When FeNiGe in P63/mmc is calculated with N12 (remark: not the ground state), the density of electronic states g(E) within roughly 0.2 eV on either side of the Fermi level is 1.135 states/eV per atom, the near-E_F spin polarization is -55.16 % and the largest local magnetic moment (spin contribution) is 2.107 Bohr magnetons.

When a (110)-oriented film of NiPt2Y3 (about 12 Å thick ({110} on the underlying cubic axes), with Au for the outermost Pt) is calculated with HSE03 (remark: doubtful), the work function Φ is 3.17 eV.

When TaZrHfTeSe5 in Cm, No. 8 is calculated with LDA (remark: doubtful: it includes the strain energy of another functional's geometry), the HfZrTaTe6–HfZrTaSe6 mixing energy (Cm endmembers as reference) is 11.16 meV/atom.

When Pb4Mg3S3Se4 in R3m, No. 160 is calculated with MACE-MPA-0 (machine-learned potential), the ΔE_f is -0.83 eV/atom.

When a (11-20)-oriented film of Hf2YN3 (about 10 Å thick (on the ordered crystal's own axes)) is calculated with SG4, the work function Φ is 2.79 eV.

When a (010)-oriented film of NiCdF4 (about 10 Å thick ({110} on the underlying tetragonal axes), with Br for the outermost F) is calculated with r²SCAN, the IP is 5.62 eV.

We ran r2SCAN+rVV10 on a neutral native Ca interstitial (Ca_i) in Ca5P3H in P63/mcm, No. 193 (36-atom cell, from the pure elements) and found that its ΔE_f is 3.17 eV.

We ran r²SCAN on the (110) surface of Pd4HfMg3 in P4/mmm, No. 123 (4.6 Å film) and found that its work function Φ is 3.91 eV.

We ran r²SCAN on SrPb2Ti3O9 in Pm and found that its unit-cell parameter a is 5.695 Å, its b is 3.886 Å and its unit-cell parameter c is 8.817 Å.

When the (10-10) surface of Ni2YMgSi2 in P-3m1, No. 164 (7.0 Å film) is calculated with r²SCAN, the density of electronic states g(E) within roughly 0.2 eV on either side of the Fermi level is 0.533 states/eV per atom.

We ran HISS+SOC on Pt2PdGe in C2/m and found that its density of electronic states g(E) within roughly 0.4 eV on either side of the Fermi level is 0.186 states/eV per atom.

When Mo3Nb2 in R-3m, No. 166 is calculated with GGA-PBEsol, the density of electronic states g(E) within roughly 0.2 eV on either side of the Fermi level is 0.578 states/eV per atom, the shear modulus (VRH average) is 95.97 GPa, the polycrystalline Young's modulus (Hill) is 254.1 GPa, the elastic modulus C11 is 365.0 GPa, the elastic modulus C12 is 169.4 GPa and the elastic modulus C13 is 190.6 GPa.